First-principles data

According to rVV10, a sheet of FeCl$_{2}$ has an average DOS within approximately ±0.2 eV of the Fermi level of 0.884 states/eV per atom, a spin polarization near E$_{F}$ of -100 % and a largest single-site spin moment (m$_{max}$) of 3.520 μB.
At the PBEsol level, tetragonal Ni$_{2}$Zn$_{2}$PAs in P4mm, #99 shows an average DOS within approximately ±0.2 eV of the Fermi level of 0.427 states/eV per atom.
At the r2SCAN level, monoclinic PdNiGeSi in P2$_{1}$/m, #11 shows an average DOS within approximately ±0.2 eV of the Fermi level of 0.351 states/eV per atom.
At the PBEsol level, orthorhombic GeSi$_{3}$C$_{3}$Sn in Pmm2, #25 shows an average DOS within approximately ±0.2 eV of the Fermi level of 0.157 states/eV per atom.
At the LDA level, tetragonal ZrMoC$_{2}$ in P4/mmm, #123 shows an average DOS within approximately ±0.2 eV of the Fermi level of 0.436 states/eV per atom and an average band velocity magnitude at E$_{F}$ of 6.106 10⁵ m/s.
At the r2SCAN level, Ba2InAsO6 in P4/mmm shows an average DOS within approximately ±0.2 eV of the Fermi level of 0.022 states/eV per atom.
According to PBEsol, rock-salt AlAs in Fm$\bar{3}$m, #225 has an average DOS within approximately ±0.2 eV of the Fermi level of 0.396 states/eV per atom and an average band velocity magnitude at E$_{F}$ of 7.579 10⁵ m/s.
At the r2SCAN level, SiSn in C2/c shows an average DOS within approximately ±0.2 eV of the Fermi level of 0.196 states/eV per atom.